{"compound": "trigonal NbMoN2", "space_group": "P3m1, no. 156", "method": "LDA", "mean atomic volume [Å^3/atom]": 12.1}
{"compound": "monoclinic AlGaIn2O6", "space_group": "Cm, no. 8", "method": "MACE-MPA-0 (machine-learned potential)", "mean atomic volume [Å^3/atom]": 12.3}
{"compound": "cubic Al2PtCo", "space_group": "Fm-3m, no. 225", "method": "r²SCAN", "mean atomic volume [Å^3/atom]": 13.1}
{"compound": "trigonal In2Ti4CN", "space_group": "P-3m1, no. 164", "system": "uniaxial strain ε = +1.5% along [11-20]", "method": "PBEsol", "mean atomic volume [Å^3/atom]": 14.5}